With DFT-HSE06, we obtain for interstitial hydrogen near the interface between amorphous Al2O3 and the underlying amorphous In3GaZn2O8 (on the a-Al2O3 side, 5.8 Å from interface 1, bonds: 1 O at charge +1, 2 Al at charge -1) (remark: one site in one model; one charge is only metastable; its depth differs with its charge; this method missed its lab check) an E(+1/0) − E_V, with E_V of amorphous In3GaZn2O8 of 5.20 eV, a conduction band minimum of amorphous In3GaZn2O8 minus the (+1/0) charge transition level of -2.93 eV, an E(+1/0) − E_V, with E_V of amorphous Al2O3 of 5.31 eV, a conduction band minimum of amorphous Al2O3 minus the (+1/0) charge transition level of 0.13 eV, an E(+1/-1) − E_V, with E_V of amorphous In3GaZn2O8 of 3.53 eV and a conduction band minimum of amorphous In3GaZn2O8 minus the (+1/-1) charge transition level of -1.26 eV.
With TASK, we obtain for an O vacancy near the interface of amorphous HfO2 on amorphous In3GaZn2O8 (4.3 Å into the amorphous HfO2 from interface 2, at a site bonded to 3 Hf) (remark: one site in one model; one charge is only metastable; a lower structure may be missing; the same calculation in HSE06 missed its lab check) an E(+2/0) − E_V, with E_V of amorphous In3GaZn2O8 of 3.83 eV.